Simulation summary

| Compound | Space group | Theory | Result |
|---|---|---|---|
| GaPO<sub>4</sub> | I-4 | r2SCAN meta-GGA | bulk elastic modulus 26 GPa |
| CsAgPdF<sub>6</sub> | P312 | HSE06 hybrid DFT | calculated min. direct gap 3.01 eV; calculated band-gap energy (incl. SOC) 2.89 eV |
| Y<sub>5</sub>Ni<sub>2</sub>Al<sub>3</sub> | Cmcm | r2SCAN meta-GGA | hyperbolic window width 0.00 eV; mean imaginary dielectric constant ε₂ due to interband transitions at wavelengths of 800 to 2500 nm 37 |
| Mn<sub>2</sub>PtZn | F-43m | r2SCAN meta-GGA | ratio of absorption cross-section to particle volume for a small sphere suspended in water at wavelengths of 400 to 700 nm 16 μm²/μm³; ratio of absorption cross-section to particle volume for a small sphere suspended in water at wavelengths of 700 to 1350 nm 8.3 μm²/μm³ |
| Bi<sub>2</sub>SeCl<sub>2</sub> | C2/m | r²SCAN+rVV10 | calculated bandgap energy 0.9 eV |
| Ce<sub>5</sub>Zr<sub>2</sub>O<sub>12</sub> | C2/m | r²SCAN+U | Ce 5d orbital occupancy per atom 1.2; centre of gravity of the occupied Ce 5d states with respect to the Fermi energy -4.45 eV; Ce 4f orbital occupancy per atom 1.1; centre of gravity of the occupied Ce 4f states with respect to the Fermi energy -0.75 eV; Zr 4d orbital occupancy per atom 1.8; centre of gravity of the occupied Zr 4d states with respect to the Fermi energy -5.33 eV |
| Li<sub>4</sub>FeWTe<sub>2</sub>O<sub>12</sub> | P1 | r²SCAN+U | magnitude of m<sub>s</sub>(Fe) with SOC 3.97 μ_B; magnitude of m<sub>s</sub>(W) with SOC 0.38 μ_B |
| YCuZrS<sub>4</sub> | Imma | r2SCAN meta-GGA | electron effective mass 0.25 m₀ |